DFT results

At the r²SCAN+rVV10 level, a Na (110) coating on LaScO$_{3}$ (100) (orthorhombic perovskite type) shows an interfacial separation of 1.98 angstrom. According to r²SCAN+rVV10, a Cu (001) coating on YOF (0001) (rhombohedral oxyfluoride type) has an interfacial separation of 2.36 angstrom. According to r²SCAN+rVV10, a W (110) coating on MgTiO$_{3}$ (0001) (ilmenite type) has an interfacial separation of 1.93 angstrom. According to r²SCAN+rVV10, Cu3Au(111) on KCl(001) (rock salt structure) has an interfacial separation of 2.86 angstrom. At the r²SCAN+rVV10 level, an Ir (111) coating on LiF (001) (rock salt type) shows an interfacial separation of 3.01 angstrom. At the r²SCAN+rVV10 level, a Ni (111) coating on AlF$_{3}$ (11−20) (rhombohedral trifluoride type) shows an interfacial separation of 2.40 angstrom. According to r²SCAN+rVV10, a Ta (110) coating on NaCl (001) (rock salt type) has an interfacial separation of 2.96 angstrom. According to r²SCAN+rVV10, CuZn(110) on TiO2-ended SrTiO3(001) (cubic perovskite structure) has an interfacial separation of 2.49 angstrom. According to r²SCAN+rVV10, an Ag (111) coating on ZnO (11−20) (wurtzite type) has an interfacial separation of 2.26 angstrom. At the r²SCAN+rVV10 level, a Pd (111) coating on Li$_{2}$CO$_{3}$ (001) (zabuyelite type) shows an interfacial separation of 2.60 angstrom. At the r²SCAN+rVV10 level, a TiN (001) coating on YOF (0001) (rhombohedral oxyfluoride type) shows an interfacial separation of 2.29 angstrom. According to r²SCAN+rVV10, a Cu (111) coating on HfO$_{2}$ (210) (polar orthorhombic hafnia structure) has an interfacial separation of 1.82 angstrom.